{"formula": "trigonal TiV₂Rh₉", "sg": "P3̄m1, no. 164", "xc": "r²SCAN", "unit-cell edge length a [Å]": 5.358, "cell length c [Å]": 6.563, "density [g/cm³]": 10.95, "mean nearest-neighbour distance [Å]": 2.662}
{"formula": "cubic Ta₂CrFe", "sg": "Fm3̄m, no. 225", "case": "(001) plane strained biaxially by +3%", "xc": "LDA", "volume per atom [Å³/atom]": 14}
{"formula": "orthorhombic CoO", "sg": "Cmc2₁, no. 36", "xc": "HSE12s", "remark": "doubtful: it relaxed to a cell whose proportions differ from the given one's by over 8%", "magnetization M [μB per atom]": 0.0}
{"formula": "NaTlCdSe2", "sg": "C2/m", "xc": "GGA-PBEsol", "effective mass of electrons [m_e]": 0.21}
{"formula": "tetragonal Cu₂GaZn₃", "sg": "P4̄m2, no. 115", "case": "constrained to the Cu₂GaAl₃ lattice", "xc": "GAM", "DOS near EF (about ±0.2 eV) [states/eV per atom]": 0.343}
{"formula": "trigonal TaNb₃C₂As₂", "sg": "P3m1, no. 156", "case": "constrained to the TaNb₃C₂P₂ lattice", "xc": "GGA-PBEsol", "DOS near EF (about ±0.2 eV) [states/eV per atom]": 0.311}
{"formula": "orthorhombic TeOCl₂", "sg": "Pca2₁, no. 29", "xc": "GGA-PBEsol", "remark": "doubtful: it includes the strain energy of another functional's geometry", "enthalpy of formation [eV per atom]": -0.7}
{"formula": "tetragonal Sc₂MoGa₅", "sg": "I4mm, no. 107", "xc": "AM05", "DOS near EF (about ±0.2 eV) [states/eV per atom]": 0.431}
{"formula": "triclinic In₂SnTe₂S₃", "sg": "P1, no. 1", "xc": "r²SCAN", "remark": "doubtful: the cell and its end members may not have kept one structure", "mixing enthalpy with respect to P1 In₂SnS₅ and P1 In₂SnTe₅ [meV per atom]": 11.63}
{"formula": "trigonal Ge₂CdS₂Te", "sg": "P3m1, no. 156", "xc": "GGA-PBEsol", "density [g/cm³]": 5.738, "mean nearest-neighbour distance [Å]": 2.694, "unit-cell edge length a [Å]": 3.959, "cell length c [Å]": 9.579, "⟨d⟩ from the Cd site to its 3 NNs [Å]": 2.629}
{"formula": "tetragonal SrAgO₂", "sg": "P4/mmm, no. 123", "xc": "HSE06", "remark": "without LO-TO splitting", "ω_max(Γ) [cm⁻¹]": 557}
{"formula": "tetragonal Zr₃TaV₄Ge₄", "sg": "I4mm, no. 107", "xc": "PET-MAD-S 1.6 (machine-learned potential)", "remark": "without LO-TO splitting", "ω_max(Γ) [cm⁻¹]": 305}
{"formula": "tetragonal BaAg₂Ge₂", "sg": "I4/mmm, no. 139", "xc": "rev-vdW-DF2", "minimum optical phonon frequency ω_min at the Γ point (imaginary modes negative) [cm⁻¹]": 44.34}
{"formula": "cubic ScAuPtZn", "sg": "F4̄3m, no. 216", "xc": "PET-OMat-S (machine-learned potential)", "polycrystalline shear modulus in the Voigt-Reuss-Hill approximation [GPa]": 16.26, "E_VRH [GPa]": 46.77, "second-order elastic constant C11 [GPa]": 134.8, "second-order elastic constant C12 [GPa]": 121.7, "second-order elastic constant C44 [GPa]": 29.44, "ν (Hill average)": 0.438}
{"formula": "BaCaTe2", "sg": "P63/mmc", "xc": "HSE06", "computed VBM–CBM gap [eV]": 2.1}
{"formula": "rhombohedral Hf₃S₃Se₂Te", "sg": "R3, no. 146", "xc": "HSE06+D3(BJ)", "enthalpy of formation [eV per atom]": -1.6}
{"formula": "rhombohedral MoI₆", "sg": "R3̄, no. 148", "case": "P = 8 GPa", "xc": "r2SCAN+rVV10", "remark": "without LO-TO splitting", "ω_max(Γ) [cm⁻¹]": 193}
{"formula": "trigonal MgCdZn₄S₆", "sg": "P3m1, no. 156", "xc": "r²SCAN", "remark": "doubtful", "lattice thermal conductivity parallel to c (300 K) [W/(m K)]": 7.000}
{"formula": "rhombohedral Sc₂SbAsO₆", "sg": "R3m, no. 160", "case": "(101̄0) plane strained biaxially by -0.8%", "xc": "PET-OMat-S+D3(BJ) (machine-learned potential)", "volume per atom [Å³/atom]": 15}
{"formula": "trigonal Ba₂Au", "sg": "P3̄m1, no. 164", "case": "+3% shear deformation between [112̄0] and [0001]", "xc": "r2SCAN+SOC", "DOS near EF (about ±0.2 eV) [states/eV per atom]": 0.833, "average Fermi velocity [10⁵ m/s]": 3.991, "total energy per atom referenced to zero strain [meV per atom]": 0.511, "tangential stress [GPa]": 0.111}
{"formula": "orthorhombic PdNiB₂", "sg": "Pmn2₁, no. 31", "xc": "r2SCAN+rVV10", "DOS near EF (about ±0.2 eV) [states/eV per atom]": 0.359}
{"formula": "Ca4Bi2O", "sg": "I4/mmm", "case": "+3% shear strain between [100] and [001]", "xc": "r²SCAN", "remark": "without LO-TO splitting", "ω_max(Γ) [cm⁻¹]": 316}
{"formula": "orthorhombic PbMgO₂", "sg": "Pnma, no. 62", "case": "P = 8 GPa", "xc": "GGA-PBEsol", "remark": "without LO-TO splitting", "ω_max(Γ) [cm⁻¹]": 576}
{"formula": "rhombohedral CaCd₂ZnSe₄", "sg": "R3m, no. 160", "xc": "GGA-PBEsol", "volume per atom [Å³/atom]": 28}
{"formula": "monoclinic PbSn₄Se₅", "sg": "C2/m, no. 12", "xc": "r²SCAN", "unit-cell edge length a [Å]": 14.19, "b [Å]": 4.277, "cell length c [Å]": 10.48, "density [g/cm³]": 6.459, "mean nearest-neighbour distance [Å]": 3.001, "β (conventional cell) [degrees]": 119.5}
{"formula": "cubic MnCu₂Ga", "sg": "Fm3̄m, no. 225", "xc": "HSEsol", "magnetization M [μB per atom]": 1.0}
{"formula": "cubic LiCu₃", "sg": "Pm3̄m, no. 221", "case": "+3.6% shear deformation between [110] and [001]", "xc": "GGA-PBEsol", "remark": "without LO-TO splitting", "ω_max(Γ) [cm⁻¹]": 453}
{"formula": "monoclinic KNaAg₂C₄N₄", "sg": "P2/m, no. 10", "case": "P = 4 GPa", "xc": "r²SCAN", "minimum optical phonon frequency ω_min at the Γ point (imaginary modes negative) [cm⁻¹]": 29.79}
{"formula": "trigonal Ca₃Mg₂Cu₂As₄", "sg": "P3̄m1, no. 164", "xc": "PET-OMat-S+D3(BJ) (machine-learned potential)", "minimum optical phonon frequency ω_min at the Γ point (imaginary modes negative) [cm⁻¹]": 65.10}
{"formula": "orthorhombic LaYCo₂Ge₂Si₄", "sg": "Amm2, no. 38", "xc": "SevenNet-l3i5 (machine-learned potential)", "minimum optical phonon frequency ω_min at the Γ point (imaginary modes negative) [cm⁻¹]": 71.95}
{"formula": "cubic NiGe", "sg": "P2₁3, no. 198", "case": "constrained to the NiSi lattice", "xc": "r²SCAN", "mean nearest-neighbour distance [Å]": 2.340, "⟨d⟩ from the Ge site to its 7 NNs [Å]": 2.392}
{"formula": "cubic Ra₂YPO₆", "sg": "Fm3̄m, no. 225", "xc": "PET-MAD-S 1.6 (machine-learned potential)", "bulk elastic modulus [GPa]": 135}